Computed values

Task: estimate the r2SCAN+rVV10 result for Ag2 Cs1 P1 S4 in I-42m, #121.
Answer: cell volume per atom 23.9 Å³ per atom

Task: estimate the r2SCAN meta-GGA result for Y2MnSi2 in C2/m.
Answer: cell volume per atom 20.2 Å³ per atom

Q: What does r2SCAN+U give for Al5 Cr1 H6 O12 in P21/m, #11?
A: The computed energy gap is 4.00 eV.

Task: estimate the DFT (PBE) result for Ir2 Lu7 S2 in Imm2, #44.
Answer: formation energy -1.08 eV per atom

Task: estimate the r2SCAN meta-GGA result for B4 Ce1 V1 in P6/mmm, #191.
Answer: net magnetic moment μ 0.00 μB per atom

Task: estimate the r2SCANh result for Al1 F7 K1 La1 in P212121, #19.
Answer: computed minimum direct energy gap 8.79 eV, ρ 4.04 g/cc and energy relative to the most stable decomposition products 21 meV per atom

Task: estimate the r2SCAN meta-GGA result for SrCrO4 in P6222.
Answer: formation energy -2.52 eV per atom
Experimentally, SrCrO4 (monoclinic, P21/c) has a formation enthalpy of -1435 kJ/mol.

Q: What does r2SCAN+U give for Ag1 F6 Fe1 K2 in Fm-3m, #225?
A: The max. atomic moment is 4.05 μB, the saturation magnetic polarisation Js is 0.00 T and the energy of the lowest non-ferromagnetic order relative to the ferromagnetic state is -8 meV per magnetic atom.

Task: estimate the r2SCAN meta-GGA result for Mn2 Rh4 S5 Se3 in R3m, #160.
Answer: computed energy gap 0.70 eV

Q: What does DFT (PBE) give for Fe2 O3 in Cmc21, #36?
A: The net magnetic moment μ is 0.00 μB per atom.
When Fe2 O3 (γ, defect spinel, Fd-3m) is measured, the saturation moment per atom is 0.5 μB.

Q: What does r2SCAN+rVV10 give for BaTb2O4 in Pnma?
A: The formation energy is -3.65 eV per atom.

Q: What does r2SCAN meta-GGA give for B2 Os1 W3 in Fmm2, #42?
A: The K0 is 362 GPa.